Computed values

Calculations on the band of the symmetric Mo-O stretch of O bonded to Mo (one mode per cell) at the reacting site after the step N-H* + MoO2Cl2 → N-MoO2Cl* + HCl on (NH2 + H)/Si(100)-(2×1) with one pair on every dimer and all pairs oriented alike along the row (in-plane cell area of 1.2 nm²) with DFT (PBEsol) (remark: not checked against measurements; the product may have lower forms; rough, from few k-points) yield an infrared band strength per cell, summed over the two in-plane axes of 170 km/mol. With r2SCAN+rVV10, we obtain for the band of the O-H stretch of weakly hydrogen-bonded OH bonded to Si (4 modes per cell) on alpha-cristobalite SiO2 (101) surface carrying 4.9 × 10¹⁴ single silanols/cm² (in-plane cell area of 1.6 nm²) (remark: not checked against measurements) an infrared intensity I_⊥ (per cell, field perpendicular to the surface plane) of 74 km/mol.